{"compound": "TiSi₂", "space_group": "Fddd", "system": "interstitial Ar atom, Ar kicks one Si atom off its site and occupies it, Ar pressure of 1 bar, assuming no compound formation", "method": "RPBE on rescaled r2SCAN geometries", "remark": "not checked against measurements; the small cell strains the interstitial, raising its energy", "log10 of the argon solubility (atoms per host atom) at 100 °C": -125.2, "log10 of the argon solubility (atoms per host atom) at 400 °C": -72.4, "log10 of the argon solubility (atoms per host atom) at 800 °C": -47.9}